Compound  Space group  System  Method  Remark  Result
a-SiO2 slab with a surface OH concentration of 4.1 per nm²  -  reaction (O)2SiHCl* + H2O → (O)2SiH(OH)* + HCl (co-reactant's ligand exchange; following O-H* + SiHCl3 → O-SiHCl2* + HCl and then O-H* + O-SiHCl2* → (O)2SiHCl* + HCl; the grafted Si is bonded to two O of the surface), periodic cell with a 1.45 nm² cross section  RPBE//r2SCAN+rVV10  r2SCAN+rVV10 missed its lab check on barriers; one patch of a glass that a learned potential made; the saddle may be that of another motion  Ea (largest rise from a local minimum to a saddle point) 1.05 eV; ΔE‡ relative to separated reactants 0.76 eV; reverse Ea, largest rise from a local minimum to a saddle along the reverse path 0.81 eV
aqueous GaF2(H2O)-OGa(OH)2(H2O) + HF reaction (Ga–O cleavage, Ga2O3 cluster model)  -  pathway with the entering group first bound to the metal, at 1 M etchant with 3 more explicit waters  r2SCAN-D4/SMD//B3LYP-D4  this method missed its lab check; the change with temperature is unreliable; the metal has fewer neighbors than in many solids, so may react far more easily than its film; the metal may hold too few waters; ωB97M-V's barriers on metals are below measured ones; forms with a further bridge, which can be much lower, were left out  per-bond log10 TST rate (rate in s⁻¹) for 1 M etchant at T = 80 °C 6.6
Si diffusion along the coincidence interface of Mo(110) with Ti-terminated TiN(111)  -  commensurate 14:13 interface supercell, rotated 0.8°, TiN strained 0.2%/-2.7%  PBEsol  the same calculation in r2SCAN missed its lab check; an idealized interface  activation energy for migration of the Si–vacancy pair on Mo sites along [-111] 1.26 eV; activation energy for migration of the Si–vacancy pair on Mo sites along [1-12] 1.26 eV
HfSiO4  I41/amd  Fe dopant on a Si site  HSE06  less sure for a partly filled d or f shell; a charge may not be stable; the host's gap may be too narrow; this method missed its lab check  ε(+2/+1) − Ev 0.10 eV; Ec − ε(+2/+1) 7.15 eV
gaseous W(CO)5(thf)  -  name: pentacarbonyl(tetrahydrofuran)tungsten  ωB97X-D3(BJ)  -  stockholder (Hirshfeld) charge on W 0.04 e; lowest CO ligand charge (Hirshfeld) -0.13 e; maximum Hirshfeld partial charge among the CO ligands -0.04 e; Hirshfeld partial charge on the C4H8O ligand 0.25 e
HfZrO4  Pc  complex of a Ga dopant on a Hf site and a W dopant on a Hf site, polar orthorhombic phase, Hf and Zr in alternate (001) planes, charge +1, atom: O with 1 Ga at 2.07 Å, 1 W at 2.18 Å and 2 Zr at 2.18 to 2.39 Å, 2.1 Å from the defect  PBEsol ΔSCF on r2SCAN geometries  such values missed their lab check  O 1s BE shift referenced to the same crystallographic site in the pristine host 0.05 eV; O 1s XPS chemical shift vs. the mean of all oxygen sites in the defect-free crystal 0.27 eV
the second transition state in the aqueous oxidation of the Ge-Si bond of GeH(OH)2-SiH3 (a cluster model of SiGe) by ClO⁻  -  3 further explicit waters, etchant at 1 mol/L, multistep oxidation; at this point: Ge-O forms, Ge-Si breaks and O-Cl breaks  ωB97M-V/SMD//B3LYP-D4  -  WBI(Ge–Si_leaving) 0.70; intrinsic atomic orbital partial charge on the central germanium atom 0.93 e; IAO-derived partial atomic charge on the Si being displaced 0.62 e; WBI(Ge–O, forming) 0.11
gaseous Rh(thd)(CO)2  -  name: dicarbonyl(2,2,6,6-tetramethyl-3,5-heptanedionato)rhodium  G0W0@ωB97X-D3(BJ)//ωB97X-D3(BJ)  not checked against measurements  negative of the energy of occupied level 31 relative to vacuum, counted from the highest, degenerate levels grouped 19.2 eV; negative of the energy of occupied level 32 relative to vacuum, counted from the highest, degenerate levels grouped 19.5 eV; negative of the energy of occupied level 33 relative to vacuum, counted from the highest, degenerate levels grouped 20.9 eV; negative of the energy of occupied level 34 relative to vacuum, counted from the highest, degenerate levels grouped 22.4 eV; negative of the energy of occupied level 35 relative to vacuum, counted from the highest, degenerate levels grouped 23.7 eV; negative of the energy of occupied level 36 relative to vacuum, counted from the highest, degenerate levels grouped 25.8 eV
amorphous In-Ga-Zn oxide (In:Ga:Zn = 2:1:2)  -  Ga atom (with a share of the trapped electrons; neighbours O at 1.92, 1.93 and 1.94 Å; nearest metal Zn at 2.45 Å; 1.74 Å from the defect) at an O vacancy (charge 0; the missing O was bonded to 1 In, 1 Ga and 1 Zn; nearest metals Ga at 1.7 Å, Zn at 1.8 Å, Zn at 2.6 Å, In at 2.9 Å and Ga at 3.7 Å)  r2SCAN ΔSCF  not checked against measurements; a learned potential made the glass  Ga 2p core-level shift (CLS) from the mean Ga binding energy in the pristine film -0.57 eV
gaseous Si(NCO)3  -  name: tris(isocyanato)silicon  binary-encounter-Bethe (BEB) theory on G0W0 levels//ωB97X-D3(BJ)  not checked against measurements  Maxwellian-averaged ionization rate coefficient at an electron temperature of 2 eV 2.4e-16 m³/s; Maxwellian-averaged ionization rate coefficient at an electron temperature of 3 eV 2.1e-15 m³/s; Maxwellian-averaged ionization rate coefficient at an electron temperature of 5 eV 1.5e-14 m³/s; Maxwellian-averaged ionization rate coefficient at an electron temperature of 10 eV 9.1e-14 m³/s
Pd2Al3  P-3m1  freestanding NW (wire axis ∥ [0001], D = 0.97 nm), 24-atom Al14Pd10 repeat unit, axial transport at 300 K  PBEsol on rescaled r2SCAN geometries  not checked against measurements  Sharvin conductance at a Fermi-level offset of -0.2 eV 6.40 G₀; Sharvin conductance at a Fermi-level offset of -0.1 eV 6.11 G₀; Sharvin conductance at a Fermi-level offset of +0.1 eV 5.91 G₀; Sharvin conductance at a Fermi-level offset of +0.2 eV 6.01 G₀
tetragonal (P42/nmc) Hf0.5Zr0.5O2  -  clamped to the polar phase's (011) plane at +1% biaxial strain, in its own lowest orientation, one quasi-random Hf16Zr16O64 cell  LDA  the same calculation in r2SCAN+rVV10 missed its lab check  energy above the polar Pca2_1 film 57.8 meV per formula unit
monoclinic ZrO2  P21/c  Pd dopant on a Zr site, net magnetization 0 μB (q = 0), 1 μB (q = -1)  HSE06  -  acceptor ionization energy (0/−1) 2.27 eV; Ec − ε(0/−1) 3.02 eV
vacancy-compensated Gd-doped Pca2₁ Hf0.5Zr0.5O2, Gd on 12.5% of cation sites and vacancies on 3.12% of O sites  -  film orientation (111), biaxial strain +2%, one Hf14Zr14Gd4O62 SQS, switching path: uniform, via Pbcm, oxygen through the cation planes  PBEsol  the same calculation in r2SCAN+rVV10 missed its lab check; the polar phase is strongly distorted; real films switch at far lower fields  intrinsic switching field from the maximum slope of the energy path, forward 21.5 MV/cm; theoretical intrinsic coercivity from the steepest slope of the polarization-reversal path, backward 30.8 MV/cm
Nb4N3  I4/mmm  Ir migration by the vacancy mechanism, on Nb's site, paired with a vacancy of Nb  PBEsol on r2SCAN geometries  not checked against measurements; the host rearranges differently round the pair and the lone vacancy  vacancy–solute binding energy, positive for attraction 0.66 eV
cubic Y2O3  -  complex of a Ge dopant on an Y site and an O monovacancy, charge 0, spin 1/2, on the Y site with 6 O at a mean 2.28 Å, about C1 symmetry, nucleus: Y with 5 O at 2.21 to 2.30 Å, 3.79 Å from the atom with the most spin  HSE06  this charge is never the stable one; the isotropic part lacks core polarization  smallest-magnitude principal component of A(⁸⁹Y) -48.9 MHz; intermediate-magnitude principal value of the ⁸⁹Y hyperfine tensor -50.0 MHz; ⁸⁹Y hyperfine A-tensor eigenvalue of largest magnitude -64.2 MHz
borophosphosilicate glass with three B and two P to 14 Si (modelled as Si28B6P4O75)  -  reaction P-O + H2S → P-SH + H-O of one molecule with one P-O bond, at one 1.56 Å bond picked as typical, with the attacked P bonded to 4 O, and the leaving O to 1 P and 1 Si at an angle of 134° to the bond  PBE0-D3(BJ) on r2SCAN+rVV10 geometries  the glass is a bond-switching model  calculated HOMO–LUMO gap at Γ of the initial molecule-free cell 7.73 eV; calculated Γ–Γ gap of the periodic cell at the reactant-complex geometry 5.76 eV; calculated supercell band gap at Γ in the product state 6.58 eV
wurtzite GaN  P63mc  As on N's site next to Mg on Ga's site, in its lowest form at each charge  r2SCAN  not checked against measurements  V_rel (q = 0) 18.5 Å^3; slope of the defect formation energy versus biaxial strain in the (001) plane (tensile positive) for charge state 0 -473 meV/%; ∂E_form/∂ε for [100] uniaxial loading with free lateral relaxation, tensile strain positive, charge 0 -160 meV/%
ferroelectric orthorhombic HfO2  -  Sc dopant on a Hf site, net magnetization 2 μB (q = +1), 1 μB (q = 0)  HISS  the same atoms are lower as another defect; such values missed their lab check  emission linewidth at 0 K for electron capture by the +1 charge state 0.55 eV
Ta(110) with 4.9 Cl per nm² on its terrace  -  etch step *TaOCl + *Cl → TaOCl2(g) (the Ta is an adatom, and takes Cl from the terrace), 1.23 nm² cell  rev-vdW-DF2//r2SCAN+rVV10  not checked against measurements; the open-shell product is less sure  overall activation energy with desorption included, taken as the largest climb from any state to a later one 4.78 eV
α-Bi2Se3  -  Er dopant on a Bi site  HSE06  this method missed its lab check  only thermodynamically stable charge state 0.00 e
am-Ga2O3  -  O atom (bonded to 3 Ga; 3.33 Å from the defect) at an O vacancy with one H 2.3 Å away (charge -1; as H on metal; the missing O was bonded to 3 Ga; the metals nearest to the vacant site are Ga at 1.0 Å, Ga at 1.7 Å, Ga at 3.0 Å, Ga at 3.5 Å and Ga at 3.6 Å)  LAK on r2SCAN geometries  such values missed their lab check; a learned potential made the glass; metals trap two of the electrons; includes a lasting rearrangement of the glass  ¹⁷O quadrupolar coupling constant C_Q 6.70 MHz
solid Cu2(C7H12N3)2 (C7H12N3 has SMILES C1CN=C2[N-]CCCN2C1)  -  molecular crystal in the P21/c structure, primitive cell of 2 formula units  rev-vdW-DF2  this method missed its lab check on differences between like compounds; melting and decomposition are ignored; this method overstates metal-organics' vapor pressures, on average over tenfold; this functional's sublimation energies depend on the pseudopotentials  log10(p_vap/Pa) at 250 °C 0.5
the reaction Hf(N(CH3)2)3(NH3)* → Hf(N(CH3)2)2(NH3)* + N(CH3)2* on Hf/N-terminated HfN(100)  -  -  rev-vdW-DF2  -  TS Hf···N distance (bond cleavage) 3.73 Å; modulus of the imaginary harmonic frequency of the transition structure on a rigid slab 130 1/cm; Bader charge on the adsorbate in the transition state (net) -0.97 e; zero-point vibrational energy correction to the forward reaction barrier -0.06 eV